PBEsol (partly with r²SCAN force constants) + T-matrix and Boltzmann transport predicts that Si on Ga's site in wurtzite GaN (P63mc) (charge +1, no free-carrier scattering, 1e20 defects/cm³) (remark: the same calculation in r2SCAN missed its lab check on dopants that give free carriers; the defect's scattering is probably a little low) has a κL (⊥ c, 300 K) of 156 W/mK and a κL ∥ c at 300 K of 149 W/mK.
HSE06 (partly with r²SCAN force constants) + T-matrix and Boltzmann transport predicts that Be on Si's site in 3C-SiC (F-43m) (charge -1, 1 unpaired electron, no free-carrier scattering, 1e20 defects/cm³) (remark: the same calculation in r2SCAN missed its lab check on dopants that give free carriers; the defect's scattering is probably a little low; leaves out scattering by the defect's spin or reorientation; may not be converged in the phonon mesh; from a small supercell, whose images affect the defect strongly) has a κ_lat at 300 K with the defect modeled as a pure force-constant perturbation of 277 W/mK.
HSE06 (partly with r²SCAN force constants) + T-matrix and Boltzmann transport gives a Cu_{Ga} center in zincblende gallium phosphide (F-43m) (defect charge -2, concentration 1e20 cm⁻³, carrier-phonon scattering not included) (remark: the same calculation in r2SCAN missed its lab check on dopants that give free carriers; the defect's scattering is probably a little low; the change in the bonds probably reaches beyond the atoms calculated) a κ_lat at 300 K with the defect modeled as a pure force-constant perturbation of 77.1 W/mK.
HSE06 (partly with r²SCAN force constants) + T-matrix and Boltzmann transport predicts that a W_{i} center in w-aluminum nitride (neutral defects, 1 × 10²⁰ cm⁻³, directionally averaged) (remark: the same calculation in r2SCAN missed its lab check; from a small supercell, whose images affect the defect strongly) has a lattice thermal conductivity at 300 K with defect scattering from force-constant changes only (defect mass neglected) of 182 W/mK.
r²SCAN + T-matrix and Boltzmann transport gives Ca on C's site in C (Fd-3m) (charge -1, 1 unpaired electron, no free-carrier scattering, 1e20 defects/cm³) (remark: this method missed its lab check on dopants that give free carriers; leaves out scattering by the defect's spin or reorientation) a lattice thermal conductivity (T = 300 K, boundary mean free path Λb = 20 nm) of 59.6 W/mK, a lattice thermal conductivity (T = 300 K, boundary mean free path Λb = 100 nm) of 151 W/mK and a lattice thermal conductivity (T = 300 K, boundary mean free path Λb = 1000 nm) of 265 W/mK.
PBEsol (partly with r²SCAN force constants) + T-matrix and Boltzmann transport predicts that La on In's site in zinc-blende InP (F-43m) (neutral) (remark: the same calculation in r2SCAN missed its lab check; from a small supercell, whose images affect the defect strongly) has a κph (T = 300 K, n_def = 1 × 10¹⁷ cm⁻³) of 50.4 W/mK, a phonon heat conductivity for 1 × 10¹⁸ defects per cubic centimetre at 300 K of 45.9 W/mK, a κ_lat(300 K) at a defect concentration of 1×10¹⁹ cm⁻³ of 32.1 W/mK, a lattice heat conductivity for 1 × 10²⁰ defects per cubic centimetre at 300 K of 16.4 W/mK and a lattice thermal conductivity at 300 K for a defect concentration of 1 × 10²¹ cm⁻³ of 6.79 W/mK.
r²SCAN + T-matrix and Boltzmann transport gives a N_{Sb} center in cubic aluminum antimonide (neutral charge state) (remark: this method missed its lab check) a κph (T = 300 K, n_def = 1 × 10¹⁷ cm⁻³) of 62.5 W/mK, a phonon heat conductivity for 1 × 10¹⁸ defects per cubic centimetre at 300 K of 60.2 W/mK, a κ_lat(300 K) at a defect concentration of 1×10¹⁹ cm⁻³ of 47.6 W/mK, a lattice heat conductivity for 1 × 10²⁰ defects per cubic centimetre at 300 K of 25.3 W/mK and a lattice thermal conductivity at 300 K for a defect concentration of 1 × 10²¹ cm⁻³ of 9.76 W/mK.
HSE06 (partly with r²SCAN force constants) + T-matrix and Boltzmann transport gives Mg on Ge's site in zinc-blende GeSi (F-43m) (ordered model, neutral, 2 unpaired electrons) (remark: the same calculation in r2SCAN missed its lab check; leaves out scattering by the defect's spin or reorientation; the change in the bonds probably reaches beyond the atoms calculated; rough, as its electronic state depends on the k-points; the real, disordered material conducts heat much less well) a κph (T = 300 K, n_def = 1 × 10¹⁷ cm⁻³) of 132 W/mK, a phonon heat conductivity for 1 × 10¹⁸ defects per cubic centimetre at 300 K of 127 W/mK, a κ_lat(300 K) at a defect concentration of 1×10¹⁹ cm⁻³ of 97.6 W/mK, a lattice heat conductivity for 1 × 10²⁰ defects per cubic centimetre at 300 K of 45.2 W/mK and a lattice thermal conductivity at 300 K for a defect concentration of 1 × 10²¹ cm⁻³ of 14.9 W/mK.
HSE06 (partly with r²SCAN force constants) + T-matrix and Boltzmann transport gives an Y_{Ge} center in rutile germanium dioxide (P4_2/mnm) (-1 charge state, excluding phonon scattering by free carriers, isotropic average) (remark: the same calculation in r2SCAN missed its lab check on dopants that give free carriers; the defect's scattering is probably a little low) a κph (T = 300 K, n_def = 1 × 10¹⁷ cm⁻³) of 52.4 W/mK, a phonon heat conductivity for 1 × 10¹⁸ defects per cubic centimetre at 300 K of 52.1 W/mK, a κ_lat(300 K) at a defect concentration of 1×10¹⁹ cm⁻³ of 49.9 W/mK, a lattice heat conductivity for 1 × 10²⁰ defects per cubic centimetre at 300 K of 39.2 W/mK and a lattice thermal conductivity at 300 K for a defect concentration of 1 × 10²¹ cm⁻³ of 18.9 W/mK.
PBEsol (partly with r²SCAN force constants) + T-matrix and Boltzmann transport predicts that a Sn_{B} center in cubic boron nitride (defect charge +1, concentration 1e20 cm⁻³, carrier-phonon scattering not included) (remark: the same calculation in r2SCAN missed its lab check on dopants that give free carriers; the defect's scattering is probably a little low; from a small supercell, whose images affect the defect strongly) has a κ_lat at 300 K with the defect modeled as a pure force-constant perturbation of 465 W/mK.
r²SCAN + T-matrix and Boltzmann transport gives a Rh_{In} center in bixbyite indium oxide (neutral defect on the S6 indium site) (remark: this method missed its lab check) a κph (T = 300 K, n_def = 1 × 10¹⁷ cm⁻³) of 13.4 W/mK, a phonon heat conductivity for 1 × 10¹⁸ defects per cubic centimetre at 300 K of 13.4 W/mK, a κ_lat(300 K) at a defect concentration of 1×10¹⁹ cm⁻³ of 13.4 W/mK, a lattice heat conductivity for 1 × 10²⁰ defects per cubic centimetre at 300 K of 13.0 W/mK and a lattice thermal conductivity at 300 K for a defect concentration of 1 × 10²¹ cm⁻³ of 10.7 W/mK.
r²SCAN + T-matrix and Boltzmann transport gives a Hf_{Ga} center in corundum-type gallium oxide (charge state +1, free-carrier scattering neglected, defect concentration 1 × 10²⁰ cm⁻³, directionally averaged) (remark: this method missed its lab check on dopants that give free carriers; the defect's scattering is probably a little low) a lattice thermal conductivity (T = 300 K, boundary mean free path Λb = 20 nm) of 5.40 W/mK, a lattice thermal conductivity (T = 300 K, boundary mean free path Λb = 100 nm) of 7.96 W/mK and a lattice thermal conductivity (T = 300 K, boundary mean free path Λb = 1000 nm) of 11.5 W/mK.
r²SCAN + T-matrix and Boltzmann transport gives La on Si's site in beta-Si3N4 (P63/m) (charge -1, La relaxed off the site, like an interstitial beside a vacancy, no free-carrier scattering, 1e20 defects/cm³, averaged over directions) (remark: this method missed its lab check on dopants that give free carriers; this method makes the pure crystal's conductivity far too high) a κ_lat at 300 K with the defects modeled as pure mass disorder of 78.1 W/mK.
PBEsol (partly with r²SCAN force constants) + T-matrix and Boltzmann transport gives a C_{O} center in m-hafnium oxide (orientation average for 1×10²⁰ defects per cm³ of charge -2 on 3-coordinated O sites, excluding phonon scattering by free carriers) (remark: the same calculation in r2SCAN missed its lab check on dopants that give free carriers; the host's anharmonic force constants fit less well than usual) a κ_lat at 300 K with the defects modeled as pure mass disorder of 13.1 W/mK.
r²SCAN + T-matrix and Boltzmann transport predicts that a Ti_{Ga} center in indium gallium zinc oxide (R3m) (orientationally averaged, ordered configuration, +1 charge state, without scattering by free carriers) (remark: this method missed its lab check on dopants that give free carriers; the defect's scattering is probably a little low; the real, disordered material conducts heat much less well) has a κph (T = 300 K, n_def = 1 × 10¹⁷ cm⁻³) of 24.8 W/mK, a phonon heat conductivity for 1 × 10¹⁸ defects per cubic centimetre at 300 K of 24.8 W/mK, a κ_lat(300 K) at a defect concentration of 1×10¹⁹ cm⁻³ of 24.7 W/mK, a lattice heat conductivity for 1 × 10²⁰ defects per cubic centimetre at 300 K of 24.1 W/mK and a lattice thermal conductivity at 300 K for a defect concentration of 1 × 10²¹ cm⁻³ of 20.1 W/mK.
HSE06 (partly with r²SCAN force constants) + T-matrix and Boltzmann transport gives an In_{Zn} center in zincite (zinc oxide) (+1 charge state, excluding phonon scattering by free carriers, isotropic average) (remark: the same calculation in r2SCAN missed its lab check on dopants that give free carriers; the defect's scattering is probably a little low) a κph (T = 300 K, n_def = 1 × 10¹⁷ cm⁻³) of 54.1 W/mK, a phonon heat conductivity for 1 × 10¹⁸ defects per cubic centimetre at 300 K of 53.9 W/mK, a κ_lat(300 K) at a defect concentration of 1×10¹⁹ cm⁻³ of 52.1 W/mK, a lattice heat conductivity for 1 × 10²⁰ defects per cubic centimetre at 300 K of 42.0 W/mK and a lattice thermal conductivity at 300 K for a defect concentration of 1 × 10²¹ cm⁻³ of 21.8 W/mK.